Computed values

Mn2RuZnC in P4/mmm by vdW-DF2 (remark: not the ground state) -> calculated VBM–CBM gap 0.00 eV
Ba2MnS3 in Pnma, lattice parameters set to Ba2ZnS3 values by HISS -> calculated VBM–CBM gap 2.62 eV
SnHf2S5Te in P3m1 by HSE06+D3(BJ) -> density of states within about 0.2 eV of the Fermi energy 0.140 states/eV per atom
Cu2Te in Cmcm by rVV10 -> density of states within about 0.2 eV of the Fermi energy 0.460 states/eV per atom
CuBS2 in P21, +1.5% [001] uniaxial strain by r2SCAN (remark: doubtful) -> me* 0.92 m0
TiSn2S6 in P-31m, lattice parameters set to HfSn2S6 values by HSEsol -> calculated VBM–CBM gap 0.86 eV
K2ZrF4Br2 in I4/mmm by r2SCAN -> Voigt–Reuss–Hill shear modulus 6.24 GPa, Young's modulus (Voigt–Reuss–Hill average) 16.90 GPa, VRH Poisson's ratio 0.353, speed of sound (longitudinal, polycrystalline) 2.988 km/s, aggregate shear-wave velocity VS 1.424 km/s
Tl2Ga2S3Te in Pm by HSE06 -> calculated VBM–CBM gap 0.73 eV
Ru4NiCu5 in P3m1 by PBEsol -> crystal density 10.51 g/cm3, mean nearest-neighbour (NN) spacing 2.538 Å, lattice parameter along the a axis 2.613 Å, c 20.86 Å, mean bond length between the Ru site and its 12 nearest neighbours 2.603 Å
Zr2WTi2C5 in R-3m, pressure: 8 GPa by HSE06 -> calculated VBM–CBM gap 0.00 eV
V2Sn3S6Se4 in P3m1 by LDA -> total magnetic moment per atom 0.14 μ_B/atom
Li2MgSnTe4 in I-4 by PBEsol -> C13 22.44 GPa, C33 34.11 GPa, C44 13.09 GPa, VRH Poisson's ratio 0.343, speed of sound (longitudinal, polycrystalline) 2.929 km/s, aggregate shear-wave velocity VS 1.433 km/s